First-principles data

Calculations on a bilayer of MoSSe (Se-Mo-S from the bottom) on MoSSe (S-Mo-Se from the bottom) sliding from AbA BcB to AbA CaC stacking (compressive normal stress of 1 GPa across the layers, letters run bottom to top, capital letters denote anions) with r²SCAN+rVV10 (remark: not checked against measurements) yield a shear domain-wall energy per unit length in the FK model of 1.004 eV/nm, a tensile DW energy (FK model) of 1.627 eV/nm and a tensile domain wall thickness in the FK model of 5.88 nm.